Computed values

Zn₅S₂SeTe₂ (R3m, #160)
functional: Stillinger-Weber (force field)
elastic constant C44: 27.32 GPa
isotropic Poisson ratio (VRH): 0.335
longitudinal wave velocity of the polycrystalline aggregate: 5.327 km s⁻¹
aggregate shear-wave velocity VS: 2.653 km s⁻¹
elastic-constant Debye temperature TD: 307.5 K

Sr2CaF6 (Immm)
functional: PBEsol
average electron effective mass: 0.52 m_e

Ta-Mo-Ru-Pt compound TaMoRuPt (Ama2, #40)
functional: SevenNet-0 (machine-learned potential)
remark: without LO-TO splitting
highest phonon wavenumber at q = 0 (without LO–TO splitting): 279 1/cm

barium lead tin telluride (BaPb₂SnTe₄) (P4/mmm, #123)
functional: PBEsol
lowest zone-center optical phonon frequency (negative if imaginary): -30.84 1/cm

PbPtO4 (P2/m)
functional: MACE-MPA-0 (machine-learned potential)
G_VRH: 53.24 GPa
Hill-averaged Young's modulus: 132.7 GPa
isotropic Poisson ratio (VRH): 0.246
longitudinal wave velocity of the polycrystalline aggregate: 4.020 km s⁻¹
aggregate shear-wave velocity VS: 2.332 km s⁻¹
elastic-constant Debye temperature TD: 326.2 K

CTi2 (P-3m1)
functional: MACE-MPA-0 (machine-learned potential)
mean atomic volume: 13.3 A^3/atom

Sc2SbTe (R-3m)
functional: PBEsol
elastic constant C13: 53.33 GPa
elastic constant C33: 100.4 GPa
elastic constant C44: 57.52 GPa
free-carrier plasma energy averaged over all directions: 4.262 eV
unscreened plasma energy in the basal plane: 4.351 eV
Drude plasma energy ħω_p along the c axis: 4.077 eV

titanium gallium boride (Ti₂GaB₃) (Imm2, #44)
functional: r2SCAN
density ρ: 5.267 g/cm3
avg. NN distance rNN: 2.001 angstrom
cell parameter a: 3.203 angstrom
cell length b: 6.747 angstrom
length of lattice vector c: 5.773 angstrom
average distance between B and its 3 nearest neighbours: 1.850 angstrom